First-principles data

r2SCAN+rVV10 predicts that the etch step (*Si)SiI3 + HI(g) → *SiH + SiI4(g) (HI breaking the last Si-Si back bond; once the site has reacted with 2 HI) on H-covered Si(111) with one adatom bound to each topmost Si (simulation cell of 1.15 nm²) has a zero-point correction to the adsorption energy before reaction of 0.02 eV.
r2SCAN+rVV10 predicts that the etch step *W + *OH + HBr(g) → *W-Br + H2O(g) (HBr turning OH into H2O; once the site has reacted with 1 HBr) on bare m-WO3(001) surface (surface area of 1.08 nm² per cell) has a zero-point correction to the adsorption energy before reaction of 0.05 eV and a zero-point correction to the reaction energy (from the separated reactants to the separated products) of 0.09 eV.
r2SCAN+rVV10 gives the reaction Ta(NMe2)5 → Ta(NMe2)4* + NMe2* (dissociative adsorption) on bare anatase TiO2(101) (1.16 nm² cell) a zero-point correction to the adsorption energy before reaction of -0.04 eV and a zero-point correction to the reaction energy (from the separated reactants to the product) of -0.01 eV.
r2SCAN+rVV10 predicts that the reaction SiH3(NiPr2) → SiH3* + NiPr2* (dissociative adsorption) on bare (10-10)-oriented wurtzite ZnO substrate (A = 1.34 nm² per surface cell) has a zero-point correction to the adsorption energy before reaction of 0.01 eV.
r2SCAN+rVV10 predicts that the reaction O-H* + SnCl4 → O-SnCl3* + HCl (first ligand exchange) on amorphous InGaZnO4 with 6.9 OH per nm² (1.16 nm² cell) (remark: one patch of a glass that a learned potential made) has a zero-point correction to the adsorption energy before reaction of 0.02 eV.
r2SCAN+rVV10 predicts that the ligand transfer F* + Ga(CH3)3 → CH3* + GaF(CH3)2, which hands CH3 to a top In atom (originally bonded to 6 F) on InF3(01-12) surface (surface area of 1.17 nm² per cell) (remark: a ligand has nearly transferred in the adsorbed state) has a zero-point correction to the adsorption energy before reaction of 0.04 eV.